Q: What does PBE0-D3(BJ) give for the gas-phase reaction SiCl3(NHMe) → SiHCl3 + HN=CH2 (remark: not checked against measurements)?
A: The ΔS^‡ for one step at 298 K, 1 bar is -11 J/(mol K).

Task: estimate the ωB97X-D3(BJ) result for the gas-phase protolysis Ni(CH2CHCH2)Cp + (CH3)3CNH2 → Ni((CH3)3CNH)Cp + CH3CHCH2.
Answer: activation entropy ΔS‡ at 298 K and 1 bar for the singlet pathway from isolated reactants -190.3 J/(mol K) and ZPE contribution to ΔH‡ relative to the separated reactants on the singlet surface -7.4 kJ mol⁻¹

Task: estimate the ωB97X-D3(BJ) result for the formation of PtH(CH₂CHCH₂)₂(OH) from Pt(CH₂CHCH₂)₂ and H₂O by gas-phase oxidative addition.
Answer: activation entropy ΔS‡ at 298 K and 1 bar for the singlet pathway from isolated reactants -124.9 J/(mol K) and ZPE contribution to ΔH‡ relative to the separated reactants on the singlet surface -4.9 kJ mol⁻¹

Q: What does ωB97X-D3(BJ) give for the gas-phase ligand exchange TiHCpCl2 + SiH4 → TiH2CpCl + SiH3Cl?
A: The activation entropy ΔS‡ at 298 K and 1 bar for the singlet pathway from isolated reactants is -152.7 J/(mol K) and the ZPE contribution to ΔH‡ relative to the separated reactants on the singlet surface is 8.3 kJ mol⁻¹.

Task: estimate the ωB97X-D3(BJ) result for the protolytic elimination of C₂H₆ from Al(C₂H₅)₂I + HI to form Al(C₂H₅)I₂ in the gas phase.
Answer: activation entropy ΔS‡ at 298 K and 1 bar for the singlet pathway from isolated reactants -149.1 J/(mol K) and ZPE contribution to ΔH‡ relative to the separated reactants on the singlet surface 2.2 kJ mol⁻¹

Q: What does ωB97X-D3(BJ) give for the gas-phase ligand exchange Si(CH₃)₃(N(CH₃)₂) + PH₃ → CH₃Si(CH₃)₂PH₂ + HN(CH₃)₂?
A: The activation entropy ΔS‡ at 298 K and 1 bar for the singlet pathway from isolated reactants is -161.3 J/(mol K) and the ZPE contribution to ΔH‡ relative to the separated reactants on the singlet surface is 14.8 kJ mol⁻¹.

Q: What does PBE0-D3(BJ) give for the gas-phase reaction La(Me-amd)3 + H2O → La(OH)(Me-amd)2 + HMe-amd (Me-amd: N,N'-dimethylacetamidinato) (remark: not checked against measurements; the saddle lies below the separated products; the reactants first form a complex; the barrier from the reactants' complex may be much higher)?
A: The single-step activation entropy from isolated reactants at T = 298 K, p = 1 bar is -173 J/(mol K).

Q: What does ωB97X-D3(BJ) give for the protolytic elimination of HI from TaI₅ + PH₃ to form Ta(PH₂)I₄ in the gas phase?
A: The activation entropy ΔS‡ at 298 K and 1 bar for the singlet pathway from isolated reactants is -149.7 J/(mol K) and the ZPE contribution to ΔH‡ relative to the separated reactants on the singlet surface is -0.8 kJ mol⁻¹.

Q: What does ωB97X-D3(BJ) give for the abstraction reaction GeH₄ + O → GeH₃ + OH in the gas phase?
A: The Δ‡S at 298 K and 1 bar (triplet path, vs. separated reactants) is -84.7 J/(mol K) and the ΔE_ZPE (triplet TS minus separated reactants) is -4.1 kJ mol⁻¹.

Task: estimate the ωB97X-D3(BJ) result for the reaction of WO₂Cl₂ with SiH₂Cl₂ to form WO₂(SiHCl₂)Cl and HCl in the gas phase.
Answer: activation entropy ΔS‡ at 298 K and 1 bar for the singlet pathway from isolated reactants -162.5 J/(mol K) and ZPE contribution to ΔH‡ relative to the separated reactants on the singlet surface -6.0 kJ mol⁻¹

Q: What does ωB97X-D3(BJ) (ωB97X-V for some structures) give for the protolytic elimination of HCl from WCl₆ + CH₃CH₂OH to form W(CH₃CH₂O)Cl₅ in the gas phase?
A: The activation entropy ΔS‡ at 298 K and 1 bar for the singlet pathway from isolated reactants is -157.0 J/(mol K) and the ZPE contribution to ΔH‡ relative to the separated reactants on the singlet surface is -8.8 kJ mol⁻¹.

Q: What does ωB97X-D3(BJ) give for the protolytic elimination of HF from GaFI₂ + HI to form GaI₃ in the gas phase?
A: The activation entropy ΔS‡ at 298 K and 1 bar for the singlet pathway from isolated reactants is -149.2 J/(mol K) and the ZPE contribution to ΔH‡ relative to the separated reactants on the singlet surface is 0.2 kJ mol⁻¹.

Q: What does ωB97X-D3(BJ) give for the protolytic elimination of CH₄ from AlH(CH₃)₂ + PH₃ to form AlH(CH₃)(PH₂) in the gas phase?
A: The activation entropy ΔS‡ at 298 K and 1 bar for the singlet pathway from isolated reactants is -151.9 J/(mol K) and the ZPE contribution to ΔH‡ relative to the separated reactants on the singlet surface is 3.8 kJ mol⁻¹.

Q: What does ωB97X-D3(BJ) give for the gas-phase protolysis TaH3Cp2 + CH3SH → TaH2(CH3S)Cp2 + H2?
A: The activation entropy ΔS‡ at 298 K and 1 bar for the singlet pathway from isolated reactants is -165.4 J/(mol K) and the ZPE contribution to ΔH‡ relative to the separated reactants on the singlet surface is 2.2 kJ mol⁻¹.

Q: What does ωB97X-D3(BJ) give for the gas-phase abstraction Al(CH3CH(CH3)O)(CH3)2 + O → Al(CH3CH(CH3)O)(CH2)(CH3) + OH?
A: The Δ‡S at 298 K and 1 bar (triplet path, vs. separated reactants) is -139.3 J/(mol K) and the ΔE_ZPE (triplet TS minus separated reactants) is -13.2 kJ mol⁻¹.

Task: estimate the ωB97X-D3(BJ) result for the gas-phase reaction Hf(CH3O)(MeCp)2(CH3) + HOSiH2OSiH2OH → Hf(OSiH2OSiH2OH)(MeCp)2(CH3) + CH3OH (path: proton relay through the neighboring OH; second reactant: a molecular model of a pair of neighbouring silanols; surface modeled: silica).
Answer: activation entropy ΔS‡ at 298 K and 1 bar for the singlet pathway from isolated reactants -257.9 J/(mol K) and ZPE contribution to ΔH‡ relative to the separated reactants on the singlet surface 5.4 kJ mol⁻¹

Task: estimate the ωB97X-D3(BJ) result for the reaction of ReCl₅ with SiH₄ to form Re(SiH₃)Cl₄ and HCl in the gas phase.
Answer: Δ‡S at 298 K and 1 bar (triplet path, vs. separated reactants) -130.8 J/(mol K) and ΔE_ZPE (triplet TS minus separated reactants) -0.5 kJ mol⁻¹

Q: What does ωB97X-D3(BJ) give for the gas-phase ligand exchange Ti(CH3)2Cp2 + Si2H6 → TiH(CH3)Cp2 + CH3SiH2SiH3?
A: The activation entropy ΔS‡ at 298 K and 1 bar for the singlet pathway from isolated reactants is -189.6 J/(mol K) and the ZPE contribution to ΔH‡ relative to the separated reactants on the singlet surface is 12.6 kJ mol⁻¹.

Task: estimate the ωB97X-D3(BJ) result for the protolysis reaction MoBr₄(g) + (CH₃)₂NNH₂(g) → Mo(CH₃N(CH₃)NH)Br₃(g) + HBr(g).
Answer: Δ‡S at 298 K and 1 bar (triplet path, vs. separated reactants) -180.9 J/(mol K) and ΔE_ZPE (triplet TS minus separated reactants) -6.6 kJ mol⁻¹

Q: What does ωB97X-D3(BJ) give for the gas-phase oxidative addition Ir(hfac)(CO)₂ + CH₄ -> IrH(hfac)(CH₃)(CO)₂ (hfac = hexafluoroacetylacetonate) (hfac: hexafluoroacetylacetonate)?
A: The activation entropy ΔS‡ at 298 K and 1 bar for the singlet pathway from isolated reactants is -118.8 J/(mol K) and the ZPE contribution to ΔH‡ relative to the separated reactants on the singlet surface is -4.8 kJ mol⁻¹.

Task: estimate the ωB97X-D3(BJ) result for Cu(dmap)2 + CH₃ → Cu(CH₃N(CH₃)CH₂C(CH₃)O)(dmap) + CH₄ in the gas phase (dmap: 1-dimethylamino-2-propoxide) (remark: spin-contaminated).
Answer: activation entropy ΔS‡ at 298 K and 1 bar for the singlet pathway from isolated reactants -139.8 J/(mol K) and ZPE contribution to ΔH‡ relative to the separated reactants on the singlet surface -2.6 kJ mol⁻¹

Task: estimate the ωB97X-D3(BJ) result for the gas-phase abstraction Pt(CH3)2(cod) + O → Pt(CH2)(CH3)(cod) + OH (cod: 1,5-cyclooctadiene).
Answer: Δ‡S at 298 K and 1 bar (triplet path, vs. separated reactants) -128.4 J/(mol K) and ΔE_ZPE (triplet TS minus separated reactants) -9.7 kJ mol⁻¹

Task: estimate the ωB97X-D3(BJ) result for the protolytic elimination of CH₄ from Al(CH₃)ClF + HF to form AlClF₂ in the gas phase.
Answer: activation entropy ΔS‡ at 298 K and 1 bar for the singlet pathway from isolated reactants -146.6 J/(mol K) and ZPE contribution to ΔH‡ relative to the separated reactants on the singlet surface 1.7 kJ mol⁻¹